orthorhombic BaMgS2 (Cmcm) / DFT (PBEsol) / orientationally averaged effective hole mass (harmonic average) 0.671 m_0